MgSnSe2 [P4/mmm] by LDA (remark: doubtful: it includes the strain energy of another functional's geometry) → formation energy referenced to the Fm-3m phases of SnSe and MgSe 81.87 meV/atom